First-principles data

trigonal AlIn₂As₂Sb in P3m1, no. 156 / r2SCAN / E_form -0.35 eV/atom
monoclinic WTaS₄ in Pm, no. 6 / r2SCAN+D3(BJ) / E_form -1.11 eV/atom